PbCl2-type ThS2 (space group Pnma)
functional: optB86b-vdW
calculated band gap: 0.92 eV

scheelite-type BaMoO4 (space group I41/a, #88)
functional: r²SCANh
calculated band gap: 5.44 eV
measured: optical gap 4.47 eV (scheelite, powder, ball-milled 30 min at 850 rpm, crystallite size 27 nm, UV-Vis absorption)

Sb2Se (space group P-3m1, #164)
functional: HSE06+D3
calculated band gap: 0.00 eV

BeMgTe2 (space group I-42d, #122)
functional: evGW0
calculated band gap: 3.69 eV

2H-AlCuO2
functional: DFT-HSE06
calculated band gap: 3.50 eV

1T-SiTe2
functional: optB86b-vdW
calculated band gap: 0.00 eV

In2AlSb3 (space group I-4m2)
functional: r²SCAN+rVV10
calculated band gap: 0.69 eV

Nb2O6RbSr (space group P4/mmm, #123)
functional: DFT-r2SCAN
calculated band gap: 0.00 eV

Cu2GaInO4 (space group P-3m1, #164)
functional: DFT-HSE06
calculated band gap: 1.86 eV

Cd2Hg2MgTe5 (space group I-4m2, #119)
functional: DFT-HSE06
calculated band gap: 0.99 eV

MgGa2H2F6 (space group C2/m)
functional: DFT-HSE06
calculated band gap: 6.69 eV

tavorite CrFLiO4P
functional: r²SCAN+rVV10
calculated band gap: 2.31 eV